Relaxed structures from a DFT study of a free-standing (10-10) film of 12 cation layers cut from α (corundum, R-3c) Al2O3; indexed on a 4.8 × 4.8 × 13.0 Å cell, with 3 HCl taken up on each face per 62 Å² cell

They can include metastable forms, forms that only their symmetry keeps from distorting, and reference structures, such as a clean host or a free molecule. Many lattices were held, and may come from another functional. Learned potentials proposed many of the starting structures, and made any amorphous part.

A film (48 Al, 6 Cl, 6 H and 72 O atoms), relaxed in r2SCAN+rVV10:
132
Lattice="4.7496 0 0 0 12.9631 0 0 0 33.2" pbc="T T F"
H 1.738 3.147 7.013
Cl 2.985 0.567 7.09
Cl 3.146 5.711 7.348
O 1.519 3.076 7.947
Cl 1.655 9.546 7.919
H 4.415 3.196 8.302
H 4.103 12.202 8.27
Al 2.326 1.596 8.895
O 3.772 3.115 9.038
Al 2.271 4.314 9.071
O 4.071 11.677 9.095
O 1.067 5.638 9.166
Al 2.445 6.858 9.279
O 0.724 1.054 9.353
O 4.015 7.647 9.445
Al 2.601 10.752 9.383
O 3.168 5.394 10.391
O 3.249 1.12 10.47
Al 4.726 2.337 10.49
O 1.613 3.257 10.538
Al 0.036 6.232 10.473
O 1.624 11.711 10.465
Al 0.115 12.717 10.467
O 1.478 7.688 10.591
Al 4.697 8.749 10.702
O 3.196 9.758 10.736
O 0.723 1.078 11.821
Al 2.37 1.893 11.902
O 3.82 3.235 11.873
Al 2.392 4.555 11.871
O 4 7.554 11.92
O 0.752 5.412 12.002
Al 2.374 8.422 12.008
O 0.92 9.699 11.966
Al 2.384 11.062 11.983
O 4.033 11.905 12.012
O 1.646 3.233 13.133
O 3.095 9.735 13.23
Al 4.743 0.242 13.274
Al 4.748 4.064 13.255
O 3.301 5.377 13.282
Al 0.007 6.692 13.319
Al 0.002 10.571 13.314
O 1.451 11.884 13.317
O 3.097 1.078 13.394
O 1.646 7.55 13.443
O 0.734 5.382 14.543
Al 2.369 2.402 14.641
O 4.019 11.882 14.558
O 0.917 1.08 14.658
Al 2.383 6.224 14.664
O 3.829 7.544 14.692
Al 2.371 8.87 14.71
Al 2.372 12.728 14.677
O 4.021 3.233 14.757
O 0.724 9.718 14.796
O 3.099 1.076 15.918
O 1.643 7.553 15.943
Al 4.747 1.912 16.029
O 1.453 3.235 16.025
Al 4.747 4.549 16.024
Al 4.748 11.037 16.047
O 3.101 5.389 16.148
Al 4.748 8.393 16.053
O 3.294 9.717 16.061
O 1.645 11.88 16.157
O 4.017 3.234 17.291
O 0.728 9.718 17.313
Al 2.372 0.236 17.403
Al 2.369 4.073 17.406
O 0.916 5.389 17.403
Al 2.372 6.715 17.416
Al 2.375 10.557 17.431
O 3.829 11.879 17.414
O 0.725 1.077 17.515
O 4.019 7.552 17.524
O 3.095 5.389 18.672
O 1.65 11.881 18.68
O 3.289 1.081 18.764
Al 4.735 2.401 18.78
Al 4.744 6.231 18.767
O 1.453 7.553 18.783
Al 0.004 8.873 18.795
Al 0.001 12.723 18.775
O 1.638 3.235 18.895
O 3.11 9.72 18.915
O 0.71 1.081 20.031
O 4.019 7.548 20.026
Al 2.357 1.914 20.126
O 3.813 3.236 20.167
Al 2.369 4.559 20.168
Al 2.374 8.386 20.178
O 0.938 9.721 20.163
Al 2.383 11.043 20.17
O 0.712 5.374 20.261
O 4.028 11.879 20.266
O 1.616 3.229 21.437
O 3.144 9.717 21.448
Al 4.716 0.235 21.502
O 3.286 5.383 21.545
Al 0.005 6.676 21.469
Al 0.035 10.575 21.522
O 1.449 11.899 21.535
O 3.076 1.077 21.575
Al 4.724 4.077 21.556
O 1.632 7.521 21.597
O 0.732 5.381 22.829
O 3.842 7.53 22.808
O 3.983 11.855 22.796
O 0.856 1.059 22.897
Al 2.356 2.343 22.863
Al 2.343 6.311 22.939
Al 2.495 8.949 23.006
O 0.855 9.783 22.99
Al 2.348 12.732 22.961
O 3.99 3.266 23.082
Al 0.131 8.375 23.926
O 3.05 1.074 24.021
O 1.687 7.673 24.091
Al 4.597 1.864 24.174
O 1.352 3.137 24.311
Al 4.748 4.607 24.333
O 3.134 5.409 24.326
Al 4.648 11.076 24.285
O 1.588 11.779 24.34
O 3.639 9.551 24.387
H 1.911 3.113 25.116
H 2.717 5.656 25.172
H 1.957 12.039 25.201
Cl 3.986 2.79 26.121
Cl 0.745 5.661 26.112
Cl 4.109 11.978 26.187
